{"compound": "MAB phase Mn2AlB2", "system": "(151)-oriented surface", "method": "r²SCAN", "γ_surf [J/m²]": 2.3}
{"compound": "SrSnTeO6", "space_group": "P312", "method": "HSE06", "computed bandgap [eV]": 4.6}
{"compound": "Y4Al2O9", "space_group": "P21/c", "system": "Cr on Al's site", "method": "the study of a defect (r2SCAN, against HSE06's band edges)", "mid-gap defect formation energy in the most favourable chemical-potential limit [eV]": 0.95}
{"compound": "K2Ca2(CO3)3", "space_group": "R3", "method": "r2SCAN+rVV10", "bulk elastic modulus [GPa]": 53}
{"compound": "pyrite-type MgTe2", "space_group": "Pa-3", "method": "HSE06", "E_form [eV per atom]": -0.7}
{"compound": "GeSi7O16", "space_group": "P3_121", "method": "r²SCAN", "remark": "with most of the surface rearranged", "elongation of the equilibrium morphology": 1, "flatness of the crystal's equilibrium form": 1.11, "surface area fraction of the dominant form on the equilibrium crystal shape [%]": 99, "area-weighted mean surface energy from the Wulff construction [J/m²]": 1.315, "5 nm particle formation energy [eV per atom]": -2.703, "equilibrium morphology sphericity": 0.81}
{"compound": "Hg7Zn24GeSe32", "space_group": "Cm", "method": "HSEsol", "E_form [eV per atom]": -0.7}
{"compound": "thoreaulite (SnTa2O6)", "system": "point defect Fe_{i}", "method": "r2SCAN, against HSE06's band edges", "donor depth below Ec [eV]": 0.52, "ionisation energy of the defect's deepest level with respect to the closer band edge [eV]": 1.31}
{"compound": "AgMg2InSe4", "space_group": "Cm", "method": "r2SCAN+rVV10", "E_form [eV per atom]": -0.9}
{"compound": "Zr5Ga4", "space_group": "P63/mcm", "method": "r²SCAN", "cell volume per atom [Å^3/atom]": 19}
{"compound": "Ti3Si", "space_group": "P4_2/n", "system": "(130)-oriented surface", "method": "r²SCAN", "γ_surf [J/m²]": 2.1}
{"compound": "Ti5Mn7", "space_group": "P-3m1", "system": "nonmagnetic calculation", "method": "r²SCAN", "computed bandgap [eV]": 0.0}
{"compound": "Sc2Ti2O7", "space_group": "C2/m", "system": "(111) surface", "method": "the study of adsorption in HSE06+D4 (starting from r2SCAN's structures)", "HSE06-D4 adsorption energy of OH [eV]": 1.531}
{"compound": "CuHg2AlSe4", "space_group": "I-4", "method": "HSE06+D3", "computed direct band gap [eV]": 0.99, "computed E_gap with SO coupling [eV]": 0.90, "mass density [g/cm^3]": 6.92, "decomposition energy ΔEd (compound minus competing phases) [meV per atom]": 2}
{"compound": "NaZnF3", "space_group": "Pnma", "method": "r2SCAN+rVV10", "net magnetic moment μ [μB per atom]": 0.0}
{"compound": "YNiZn", "space_group": "P-62m", "method": "r²SCAN", "average energy of a set of vacancies [eV]": 0.97}